Calculated properties

r²SCAN+rVV10 predicts that KCdBr3 (R-3) has a theoretical band gap of 3.68 eV.

r²SCAN+rVV10 gives Cs2TlP7 (cesium thallium phosphide) (Cm) a magnetic moment of 0.00 μB/atom.

DFT-r2SCAN gives RbBiSb (C2/m) (remark: with spin-orbit coupling) an energy above competing phases of 66 meV/atom.

Boltzmann equation in the hybrid HSE06 predicts that Li2Zn3Ge3O4N4 (P-4) (temperature: 300) has a mean lattice thermal conductivity at 300 K by the Boltzmann equation in HSE06 of 21.11 W/(m K), a lattice thermal conductivity in its worst direction at 300 K by the Boltzmann equation in HSE06 of 7.87 W/(m K), a ratio of the best direction's lattice thermal conductivity to the worst's at 300 K by the Boltzmann equation in HSE06 of 3.52, a mean width of the phonons, as a share of their frequency, at 300 K by the Boltzmann equation in HSE06 of 0.78 % and a share of the lattice thermal conductivity that is tunnelling between modes at 300 K by the Boltzmann equation in HSE06 of 1.00 %.